Calculated properties

Task: estimate the r2SCAN result for Ga substituting for Ni (site 2 of 5) in Ni$_{9}$PtCo$_{2}$Fe$_{4}$ (space group Pmmm, No. 47) (11.1% Ga doping).
Answer: density of states N(E) averaged over approximately E$_{F}$ ± 0.4 eV 0.584 states/eV per atom, spin polarisation in the vicinity of the Fermi level -51.99 %, net spin magnetization integrated over the cell 21.6 μB and maximum spin magnetic moment on a single atom 3.238 μB

Q: What does r2SCAN give for BiCo$_{2}$MgO$_{6}$ (space group R3, No. 146)?
A: The density of states N(E) averaged over approximately E$_{F}$ ± 0.4 eV is 0.255 states/eV per atom.

Task: estimate the r2SCAN result for MoVTi$_{6}$C$_{4}$ (space group R3m, No. 160).
Answer: density of states N(E) averaged over approximately E$_{F}$ ± 0.4 eV 0.708 states/eV per atom

Task: estimate the HSE06 result for Au substituting for Ni in NiCuP (space group F$\bar{4}$3m, No. 216) (on 1 of 8 sublattice sites).
Answer: density of states N(E) averaged over approximately E$_{F}$ ± 0.4 eV 0.441 states/eV per atom

Task: estimate the LDA result for Ta2PdS6 (space group C2/m).
Answer: density of states N(E) averaged over approximately E$_{F}$ ± 0.4 eV 0.146 states/eV per atom

Q: What does PBEsol give for Pt2CuGa (space group I4/mmm)?
A: The density of states N(E) averaged over approximately E$_{F}$ ± 0.4 eV is 0.266 states/eV per atom.

Task: estimate the PBEsol result for a neutral O vacancy in Ni$_{2}$LaO$_{4}$ (space group I4$_{1}$/a, No. 88) (28 atoms/cell).
Answer: density of states N(E) averaged over approximately E$_{F}$ ± 0.4 eV 0.614 states/eV per atom, spin polarisation in the vicinity of the Fermi level -25.77 %, net spin magnetization integrated over the cell 1.992 μB and maximum spin magnetic moment on a single atom 0.280 μB

Task: estimate the HSE06 result for Zr substituting for Ti in In$_{5}$Ti$_{2}$ (space group P4/mbm, No. 127) (on 1 of 8 sublattice sites).
Answer: density of states N(E) averaged over approximately E$_{F}$ ± 0.4 eV 0.490 states/eV per atom